Calculated properties

* methylated amorphous SiO2 (a model of SiOCH), with 2.8 Si-CH3 and 1.4 OH per nm², reaction O-H* + HfCp2Me2 → O-Hf(C5H5)2Me* + CH4 (HfCp2Me2 = bis(cyclopentadienyl)dimethylhafnium), 1.45 nm² cell: HSE06-D3(BJ)//r²SCAN+rVV10 (remark: not checked against measurements; one patch of a glass that a learned potential made; the slab may have a lower form) adsorbed-product state energy with respect to the isolated reactants -2.89 eV, reaction energy to the fully separated products, referenced to the separated reactants -2.71 eV, product desorption energy 0.18 eV
* H at an interstitial site in low-density amorphous InGaZnO4, ρ = 5.24 g cm⁻³, 168-atom supercell, sample 8, E_F at the CBM, referenced to ½H2: HSE06 (relaxed in HSE06) (remark: a learned potential made the glass; not checked against measurements) formation energy of the energetically most favourable site, charge +1 -1.05 eV, lowest formation energy over sites at charge -1, considering only hydride configurations at -1 0.52 eV
* Ru [P63/mmc], Sc on Ru's site at the top of the slip by 1/3[1-100] on (0001): RPBE on r²SCAN geometries (remark: not checked against measurements; the reference site may not be converged) segregation energy at the site closest to the fault plane (negative = bound) -0.674 eV